DFT results

## HCO on (CH3)3CN/Mo(110) at a precoverage of 1.7 (CH3)3CN/nm², 1.75 nm² cell
rev-vdW-DF2 results
total net Bader charge summed over the adsorbate atoms: -1.22 e
change in work function due to adsorption: -0.03 eV
highest harmonic vibrational frequency of the adsorbate: 2923 cm^-1

## the gas-phase dissociative ionization e⁻ + CH3CF2 → CH2=CF2 + H⁺ + 2 e⁻, parent molecule: 1,1-difluoroethyl radical
PBE0-D3(BJ)//ωB97X-D3(BJ) results
remark: not checked against measurements
Eth (thermochemical, 0 K): 15.41 eV

## rocksalt TiN, Rh dopant on a Ti site (Rh(Ti))
DFT-PBEsol results
remark: not checked against measurements
principal value of the isotropic elastic dipole tensor, P (positive = expansive): 3.2 eV

## a-Al2O3 (7.2 OH/nm²), C atom (in CHF2; bonded to H and 2 F, and to O of the surface) of reacted CF2 (turned into CH2F2O (with H2O from the slab, with no bond to the surface)), coverage 0.90 per nm²
r²SCAN on r²SCAN+rVV10 geometries results
remark: one small patch, and a learned potential made the glass; the surface is metastable, as it has a lower form; other products may be lower
C Bader charge (ground state): 1.74 e
QTAIM charge of C in the presence of the core hole, including the hole's charge: 0.73 e
change in adsorbate Bader electron population from the ground state to the core-hole state (overestimates electron transfer): 0.68

## Ge-doped t-ZrO2 (P42/nmc, 6.25% Ge on cation sites), clamped to the polar phase's (111) plane at +1% biaxial strain, in its own lowest orientation, one quasi-random Zr30Ge2O64 cell
r²SCAN+rVV10 results
remark: not checked against measurements
calculated VBM–CBM gap (counting any defect levels): 4.66 eV

## single Rh adatom on the Al-terminated surface of the CsCl-type RhAl(111) slab, ideal cut, lowest-energy termination
r²SCAN + transition-state theory with r²SCAN vibrations results
remark: this method missed its lab check on pure metals' adatoms; this ideal face wouldn't be stable in equilibrium
log10 of the defect diffusion coefficient in cm²/s at 300 °C: -20.6
log10 of the surface mass-transport diffusivity δD (cm³/s) at 100 °C, stoichiometric crystal: -42.0
log10 of the surface mass-transport diffusivity δD (cm³/s) at 300 °C, stoichiometric crystal: -30.6
log10 of the surface mass-transport diffusivity δD (cm³/s) at 400 °C, stoichiometric crystal: -27.5

## Sn(OH)3-NHSn(OH)3 + HF reaction in water (Sn–N cleavage, cluster model of an oxidized Sn nitride surface), 3 further explicit waters, etchant at 1 mol/L, a path on which the metal first binds the new group
ωB97M-V/SMD//B3LYP-D4 results
remark: this method missed its lab check; includes the metal's uptake of water; the metal may hold too few waters; forms with a further bridge, which can be much lower, were left out
ΔEel(separated reactants → reactant complex): -169.0 kJ/mol
electronic energy of the first transition state relative to the separated reactants (Sn-F forms, Sn-O breaks and H transfer): -161.2 kJ/mol
relative electronic energy of the intermediate with the bond uncleaved and a new ligand other than water at the metal center (separated reactants = 0): -208.5 kJ/mol
electronic energy change from the isolated reactants to transition state 2 (Sn-N bond dissociation): -148.6 kJ/mol
electronic energy of the product complex relative to the isolated reactants: -201.5 kJ/mol

## tetragonal (P42/nmc) HfO2 with Gd on 6.25% of the cation sites and compensating vacancies on 1.56% of the O sites, clamped to the polar phase's (001) plane at 0% biaxial strain, in its own lowest orientation, one quasi-random Hf30Gd2O63 cell
DFT-r2SCAN results
remark: the same calculation in r2SCAN+rVV10 missed its lab check; the tetragonal cell is distorted, and is tetragonal only on average
direction-averaged clamped-strain static permittivity: 28.3
static relative permittivity perpendicular to the film plane, strain held fixed, 4-fold axis lying in the plane: 30.6
ε_min^S (static, smallest principal value): 20.0
median principal value of the static relative permittivity tensor, constant strain: 28.6
highest principal static relative permittivity at constant strain: 36.3

## the gas-phase reaction Sn(nPr)4 → Sn(nPr)3 + nPr
r²SCAN-D4//PBE0-D3(BJ) results
enthalpy of bond dissociation at 298 K: 246.9 kJ/mol

## a-InGaZnO4 model prepared by cooling at 270 K/ps, O atom (bonded to 2 In and 1 Ga; to 2 In, 1 Ga and 1 Zn without the defect; 3.33 Å from the defect) at an O vacancy (charge +2; the missing O was bonded to 2 In, 1 Ga and 1 Zn; nearest metals In at 2.3 Å, Zn at 2.5 Å, In at 3.0 Å, Ga at 3.3 Å and Ga at 3.4 Å)
LAK on r²SCAN geometries results
remark: such values missed their lab check; a learned potential made the glass; includes a lasting rearrangement of the glass
¹⁷O NMR quadrupolar coupling parameter C_Q: 5.02 MHz

## electron-impact polar dissociation of Ni(NH2) gas to NH2⁻ + Ni⁺
B2GP-PLYP-D3(BJ)//ωB97X-D3(BJ) results
remark: not checked against measurements; the double hybrid and the other functionals disagree; spin-contaminated; an electronic state is unsure
Eth (thermochemical, 0 K): 8.78 eV

## electron-impact ion-pair formation from gas-phase SnFI3 giving SnI3⁺ and F⁻
PBE0-D3(BJ)//ωB97X-D3(BJ) results
remark: not checked against measurements
Eth (thermochemical, 0 K): 8.76 eV

## 4H-SiC (P63mc) doped with tin to 3.0×10²¹ cm⁻³ (6.25% of the carbon sites), periodic array of neutral dopants, site beside 4 Si (hexagonal), at the undoped r2SCAN lattice, site symmetry 3m, no spin-orbit coupling
LAK on r²SCAN geometries results
remark: not checked against measurements; another form is close in energy, and other methods may prefer it; the doped cell is a semimetal
calculated mean energy of the lowest impurity band in the gap (above the valence band edge): 0.07 eV
calculated bottom of the lowest impurity band in the gap (above the valence band edge): -0.43 eV
calculated top of the lowest impurity band in the gap (above the valence band edge): 0.50 eV
filling of the lowest impurity band in the gap: 100 %
share on Sn of the lowest impurity band in the gap: 19 %
share on Sn's neighbors of the lowest impurity band in the gap: 23 %

## interstitial H2 molecule in a-InGaZnO of composition In:Ga:Zn = 1:1:4, mean over sites beside voids, Fermi level at the conduction band minimum, against H2 gas
DD-PBE0 results
remark: a learned potential made the glass; not checked against measurements
formation energy E_f of the intact H2 molecule with charge 0: 0.21 eV

## PtSi in Pnma, isolated [100] wire in vacuum, 0.45 nm in diameter,, 6 atoms per repeat, as Pt3Si3, 300 K, current along the wire
PBEsol + non-self-consistent spin-orbit coupling on rescaled r²SCAN geometries results
remark: not checked against measurements; partly reconstructed from the ideal cut
ballistic quantum conductance at ΔEF = -0.2 eV: 0.515 G₀
ballistic quantum conductance at ΔEF = -0.1 eV: 0.0217 G₀
ballistic quantum conductance at ΔEF = +0.1 eV: 0.0159 G₀
ballistic quantum conductance at ΔEF = +0.2 eV: 0.502 G₀

## Cu4KAs2 in R-3m, r2SCAN structure
r²SCAN + Boltzmann transport with a constant mean free path results
remark: not checked against measurements
transverse orbital magnetoresistance Δρ/ρ at Bλ = 100 T nm (averaged over three axes): 1.2 %
transverse orbital magnetoresistance Δρ/ρ at Bλ = 1000 T nm (averaged over three axes): 44 %
longitudinal orbital MR (three-axis average, field × mean free path = 100 T nm): 1.0 %
longitudinal orbital MR (three-axis average, field × mean free path = 1000 T nm): 15 %

## [Au(CH2N5)(H2O)] species in an aqueous medium, linear, singlet, ligand bound by 1 ring N; ligand, in any protonation state: 5-aminotetrazolate
B3LYP-D4/C-PCM with no outer waters results
O-H bond distance (most positive H): 0.974 Å
zero-point vibrational energy: 204.8 kJ/mol
number of atoms directly bonded to the gold atom: 2

## monoclinic HfO2 in P21/c, Nb on Hf's site next to a vacancy of O, on the O site with 3 Hf neighbours at a mean 2.08 Å, net spin 1 μB at charge +2 and 0 μB at charge +1
DD-r²SCAN results
remark: a lower electronic state was found; such values missed their lab check
vertical transition energy for radiative electron capture, initial charge state +2: 1.49 eV
vertical absorption energy for exciting an electron from the defect at charge +1 to the conduction band: 3.60 eV

## gas-phase ligand exchange SiHCl3 + Al(N(CH3)2)3 → SiCl3N(CH3)2 + AlH(N(CH3)2)2
ωB97X-D3(BJ) results
molar reaction entropy ΔrS at T = 298 K and p = 1 bar: 25.2 J/(mol K)
change in zero-point energy on reaction: -2.5 kJ/mol

## B20 RuSi, Br dopant on a Si site (Br(Si))
DD-RSH-CAM results
remark: this charge state isn't settled
dNN(Br–Ru) at q = -1: 2.37 Å
off-centre displacement of the Br atom at charge -1: 0.14 Å

## beta-Si3N4, Pb dopant on a Si site (Pb(Si)), charge -2, atom: N with 2 Si at 1.62 Å, 1.8 Å from the defect
r²SCAN ΔSCF results
remark: such values missed their lab check
N 1s BE shift referenced to the same crystallographic site in the pristine host: -3.55 eV
N 1s core-level binding energy shift relative to the average over N sites in the perfect crystal: -3.85 eV
initial-state term of ΔEB(N 1s) (defective minus perfect crystal, same site): -3.39 eV
ΔEB(N 1s) due to final-state effects (vs. the same site in the pristine host): -0.16 eV

## gas-phase reaction Li(guan) → Li + guan, guan: N,N'-diisopropyl-2-dimethylamidoguanidinato
r²SCAN-D4//PBE0-D3(BJ) results
remark: not checked against measurements
enthalpy of bond dissociation at 298 K: 339.6 kJ/mol

## gaseous SnCl4(NH3), name: amminetetrachlorotin
ωB97X-D3(BJ) results
zero-point vibrational energy: 1.206 eV

## H-covered Si(001)-2×1, reaction Si2H6(g) + H* → SiH3* + SiH4(g) (exchange with a surface group; the molecule's Si atom gives one of its own H atoms to the leaving group, and takes the surface's) at a surface Si atom, 2.36 nm² cell
r²SCAN+rVV10 results
new Si-Si bond length in the product: 2.34 Å
interatomic distance of the newly created Si-H bond in the reaction product: 1.49 Å